HSE06 ΔSCF on r²SCAN geometries predicts that the complex formed by oxygen at the nitrogen position and yttrium at the aluminum position in 2H-aluminium nitride (charge -1, atom: Y with 4 N at 2.17 to 2.88 Å and 1 O at 2.18 Å, part of the defect) (remark: such values missed their lab check, which had only other elements) has an Y 3d core-level binding energy shift relative to substitutional Y on the Al site in charge state 0 of -1.13 eV.
r²SCAN ΔSCF gives the complex formed by yttrium at the zirconium position and yttrium at the zirconium position in hafnium zirconate [Pc] (polar orthorhombic phase, Hf and Zr in alternate (001) planes, charge 0, atom: Y with 8 O at 2.16 to 3.05 Å, part of the defect) (remark: such values missed their lab check, which had only other elements) an Y 3d core-level binding energy shift relative to substitutional Y on the Hf site in charge state -1 of 0.13 eV, an Y 3d initial-state CLS vs. Y_Hf (q = -1) of 0.11 eV and a final-state screening term in ΔEB(Y 3d) relative to Y_Hf(q = -1) of 0.02 eV.
r²SCAN ΔSCF predicts that Hf on Y's site next to interstitial O in cubic Y2O3 [Ia-3] (charge -1, on the Y site with 6 O at 2.25 to 2.33 Å, atom: Y with 7 O at 2.24 to 2.46 Å, 2.3 Å from the defect) (remark: such values missed their lab check, which had only other elements) has an Y 3d core-level shift relative to the same site in the perfect crystal of -0.33 eV, an Y 3d core-level binding energy shift relative to the average over Y sites in the perfect crystal of -0.36 eV, an initial-state Y 3d binding-energy shift with respect to the corresponding site in the pristine crystal of -0.31 eV and a screening contribution to the Y 3d binding-energy shift with respect to the corresponding site in the pristine crystal of -0.02 eV.
PBEsol ΔSCF on r²SCAN geometries gives the complex formed by yttrium at the hafnium position and zirconium at the hafnium position in monoclinic hafnium(IV) oxide (charge -1, atom: Y with 7 O at 2.17 to 2.35 Å, part of the defect) (remark: such values missed their lab check, which had only other elements) an Y 3d core-level binding energy shift relative to substitutional Y on the Hf site in charge state -1 of 0.03 eV.